| Formula | Space group | System | Method | H₂ adsorption energy ΔE_ads in the molecular state from r2SCAN [eV] |
|---|---|---|---|---|
| Cu2CdGeTe3Se | Cm | (010) surface | r2SCAN meta-GGA | -0.07 |
| NNd₃Zn | No. 62 | (010) slab | r2SCAN meta-GGA | -0.24 |
| orthorhombic CaVO3 | Pnma | (120) surface | r2SCAN meta-GGA | -0.11 |
| As₂SrZn₂ | No. 62 | (001) slab | r2SCAN meta-GGA | -0.11 |
| Fe₇Ni₂ | No. 164 | (01-13) slab | r2SCAN meta-GGA | -0.24 |
| TaAs | I41md | (103) surface | r2SCAN meta-GGA | -0.08 |
| La₉O₅Sb₅ | No. 85 | (001) slab | r2SCAN meta-GGA | -0.08 |
| C₂CrTi | No. 166 | (11-20) slab | r2SCAN meta-GGA | -0.41 |